Computed values

r2SCAN with HSE06 band edges predicts that Li-site Zr in ferroelectric LiNbO3 (remark: further charges may be stable) has a FWHM at 300 K of the luminescence from hole capture by a centre of charge +2 of 0.56 eV.
DD-RSH-CAM predicts that a vacant O site in BiGaO3 (space group Pcca, #54) (site 4c at 0 0.36 0.25) (remark: further charges may be stable; The perfect crystal gains by a distortion that a defect or a carrier set off in another calculation, so it is probably unstable at 0 K, and these numbers are for the undistorted form) has a charge-state transition level (2+/0) referenced to the VBM of 3.51 eV and a charge-state transition level (2+/0) under the CBM of 0.36 eV.
r2SCAN+rVV10 with HSE06 band edges gives Se vacancy in MgZnSe2 (space group P-4m2) a charge-state transition level (2+/0) referenced to the VBM of 1.56 eV, a charge-state transition level (2+/0) under the CBM of 1.38 eV, a charge-state transition level (0/-) referenced to the VBM of 2.71 eV and a charge-state transition level (0/-) under the CBM of 0.23 eV.
DFT-r2SCAN gives dilute Ge-site B in C54 Ge2Ti (remark: with a chemical potential of 0.0 eV for the replaced atom) a heat of solution with respect to the pure elemental solute of 1.75 eV.
DFT-r2SCAN predicts that the Zn-Mg pair (Zn_In–Mg_In) in InP has a charge-state transition level (0/2-) referenced to the VBM of -0.12 eV.
r2SCAN with HSE06 band edges predicts that Y vacancy in orthorhombic Y2TiO5 (space group Pnma) (site 4c at 0.14 0.25 0.56, in the growth that favours it most) has a formation energy with the Fermi level at midgap of 2.84 eV.
r2SCAN+rVV10 predicts that a random substitutional alloy of W0.381Hf0.619Se2 (space group P-3m1, #164) has an average magnitude of the local W spin moment (atomic spheres) of 0.36 μ_B.
DFT-r2SCAN gives a (10-1)-oriented surface of B5LaO10Zn (space group P21/c, #14) (O-terminated, with B (out of BO2), 2 O (out of BO2) and O beneath) an offset of occupied surface levels above the VB edge of 0.89 eV, a depth of empty surface states below the conduction band minimum of 0.33 eV and a direction-averaged surface stress (tensile positive) of 0.9 N/m.
DFT-r2SCAN predicts that a (0001)-oriented surface of palmierite-type Ba3Nb2O8 (space group R-3m, #166) (Ba-terminated, with 3 O beneath, from the bulk band edges) has an ionization potential (IP) of 4.74 eV.
DFT-r2SCAN gives a random substitutional alloy of Hf0.75Ti0.25Si2 (space group Cmcm, #63) an enthalpy of mixing of 12.5 meV per atom, a regular solution parameter Ω of 0.199 eV per shared site, a mass density of 7.11 g/cm3 and an excess volume relative to Vegard's law of 0.4 %.
r2SCAN with HSE06 band edges gives Ge-site Al in Ge3Mg2O8 (space group C2/m, #12) (site 2a at 0 0 0) (remark: further charges may be stable) a charge-state transition level (0/-) referenced to the VBM of 1.53 eV and a charge-state transition level (0/-) under the CBM of 3.78 eV.
DFT-r2SCAN predicts that the (111) surface of antiperovskite Sc3InN (space group Pm-3m) (ending in half a plane of N over Sc3In) has an outward displacement of the outermost N atoms relative to the slab centre of -0.41 Å.
DFT-HSE06 gives a (011)-oriented surface of KSb2Se4 (space group P-1, #2) (Se-terminated, with Se and K beneath, from the bulk band edges) an ionization potential (IP) of 4.91 eV.
DFT-r2SCAN predicts that a dilute Nb solute in CoRu3 (space group P-6m2) (remark: it replaces Co; with a chemical potential of 0.0 eV for the replaced atom) has a heat of solution with respect to the pure elemental solute of -1.00 eV.
r2SCAN with HSE06 band edges predicts that interstitial O in brookite O2Ti (remark: further charges may be stable) has a charge-state transition level (0/2-) referenced to the VBM of 2.50 eV and a charge-state transition level (0/2-) under the CBM of 1.36 eV.
DFT-HSE06 predicts that a (111)-oriented surface of B2Ga2O7Sr (space group Cmcm, #63) (terminated by a half layer of O, with GaB, O, a half layer of O and O beneath, from the bulk band edges) has an electron affinity χ of 2.94 eV.